According to r2SCAN-L, Ti2Sn intermetallic in I4/mmm, #139 (under +3.6% shear between [001] and [100]) has an electronic DOS in a window of about ±0.2 eV centered on the Fermi energy of 1.117 states/eV per atom, an average band velocity magnitude at EF of 1.799 10⁵ m/s, a strain energy per atom of 6.951 meV atom⁻¹ and a τ_shear of 3.347 GPa. At the GGA-PBEsol level, yttrium zinc antimonide (YZn5Sb) in P4/mmm, #123 shows a ρ_calc of 6.528 g/cm3, a nearest-neighbor distance averaged over all atoms of 2.828 Å, an a-axis lattice constant of 4.082 Å, a lattice parameter c of 8.206 Å and an average first-shell bond length around the Zn site of 2.986 Å. According to r²SCAN, silver nickel arsenide (Ag2Ni3As) in R-3m, #166 has a calculated band gap of 0.00 eV. At the HSE level, Y2Rh in R-3m (on the lattice of La2Rh) (remark: doubtful: it relaxed to a cell whose proportions differ from the given one's by over 8%) shows a calculated band gap of 0.00 eV. According to MACE-MPA-0 (machine-learned potential), Ta2Ag intermetallic in P4/nmm, #129 (in the unit cell of Ta2Pd) has a lowest optical-branch frequency at the BZ center (negative for an imaginary mode) of 71.57 cm^-1. At the r²SCAN level, Cd6Se2TeS3 in P1 shows a bulk modulus B0 of 53 GPa. At the r2SCAN+D3(BJ) level, HfZrSe2Te2 in C2/m (-0.8% biaxial strain in the (100) plane) (remark: without LO-TO splitting) shows a top zone-centre optical mode of 233 cm^-1. At the HSE level, Nb5VIn2 in I4/mmm shows a lowest optical-branch frequency at the BZ center (negative for an imaginary mode) of 86.45 cm^-1. According to LDA, GeO (germanous oxide) in Imm2, #44 (2 GPa) has a calculated band gap of 1.68 eV. Measurements on GaP0.6As0.4 (alloy, F-43m) find a smallest direct gap of 2.16 eV (polycrystal, 1e+17 carriers per cm³, 300 K, electroreflectance). According to r²SCAN, Ga5P3As2 in Cm, #8 has a calculated minimum vertical band gap of 1.733 eV. At the LAK level, Ba2CaWO6 (barium calcium tungsten oxide) in I4/m, #87 (remark: doubtful: it includes the strain energy of another functional's geometry) shows a ΔEf of -3.13 eV atom⁻¹. At the HSE level, Zr4TiZn in P4/mmm shows a ΔEf of -0.02 eV atom⁻¹. At the HSE06+D3(BJ) level, TiF (titanium(I) fluoride) in R-3m, #166 (biaxial ε∥ = -1%, (0001) plane) shows a calculated band gap of 0.00 eV. Experimentally, Ag2HgSnS4 (wurtzite-stannite, Pmn21) has a band gap of 1.32 eV. According to optB86b-vdW, Ag2HgSnS4 in I-42m has a calculated band gap of 0.00 eV. At the r2SCAN+SOC level, Ag5Al intermetallic in P4/mmm, #123 (3 GPa) shows an electronic DOS in a window of about ±0.2 eV centered on the Fermi energy of 0.269 states/eV per atom. At the PET-OMAD-S (machine-learned potential) level, lead silicide (PbSi7) in Cmm2, #35 shows a bulk modulus B0 of 70 GPa. At the GGA-PBEsol level, Ag8SeF6 in R-3, #148 shows an electronic DOS in a window of about ±0.4 eV centered on the Fermi energy of 0.217 states/eV per atom, an arithmetic mean of the Voigt and Reuss shear moduli of 10.71 GPa, a Hill Young's modulus EH of 29.52 GPa, a C11 of 43.50 GPa, a C12 of 29.65 GPa and a C13 of 50.05 GPa. At the LDA level, strontium cobalt oxide (Sr2CoO3) in Immm, #71 shows an electronic DOS in a window of about ±0.2 eV centered on the Fermi energy of 0.776 states/eV per atom, a degree of spin polarisation around EF of -84.90 % and a largest on-site spin moment of 1.308 Bohr magnetons. According to rVV10, In2Sb2S3Te3 in R-3m, #166 (in the unit cell of Bi2Sb2S3Te3) (remark: doubtful) has an electronic DOS in a window of about ±0.2 eV centered on the Fermi energy of 0.339 states/eV per atom. At the LDA+SOC level, Pt3Ag2Cu in P-3m1 shows an electronic DOS in a window of about ±0.2 eV centered on the Fermi energy of 0.450 states/eV per atom. At the PBEsol+DMFT level, molybdenum vanadium boride (MoVB4) in P6/mmm, #191 shows a largest screened d-shell local moment in the paramagnetic phase of 0.189 Bohr magnetons, a largest instantaneous d-electron local moment of 1.774 Bohr magnetons and a quasiparticle mass enhancement of 1.164. According to HSE, Pb4Se2TeS in Cm has a highest zone-center phonon frequency of the computed cell of 170.0 cm^-1 and a formation energy referenced to the C2/m phases of Pb2SeTe and Pb2SeS of 6.586 meV atom⁻¹. At the PET-OMAD-S (machine-learned potential) level, CaYIr4 intermetallic in F-43m, #216 shows a ΔEf of -0.61 eV atom⁻¹. According to GGA-PBEsol, In2AlGaP3As in Cm, #8 (+1% biaxial strain parallel to (010), zero out-of-plane strain) has a strain energy per atom of 2.469 meV atom⁻¹ and a direction-averaged in-plane stress σip (positive for tension) of 1.662 GPa.